Task: estimate the r2SCAN+rVV10 result for Cs2ReIBr5 (space group I4mm, #107).
Answer: cesium 5p occupation number per atom 6.0, mean energy of the filled cesium 5p states measured from the valence band edge -7.11 eV, rhenium 5d occupation number per atom 5.2, mean energy of the filled rhenium 5d states measured from the valence band edge -2.65 eV, iodine 5p occupation number per atom 5.3 and mean energy of the filled iodine 5p states measured from the valence band edge -1.44 eV

Q: What does r2SCAN give for Sc12Ni6Sn (space group Im-3, #204)?
A: The density of states at the Fermi level with spin-orbit coupling is 1.07 per eV per atom.

Q: What does r2SCAN give for BaPdInGe2 (space group I4mm, #107)?
A: The bulk modulus is 68 GPa.

Q: What does r2SCAN+rVV10 give for Ba2AuS3 (space group Immm)?
A: The avg. Bader vol. (Ba) is 26.8 Å3, the avg. Bader vol. (Au) is 25.0 Å3 and the avg. Bader vol. (S) is 29.2 Å3.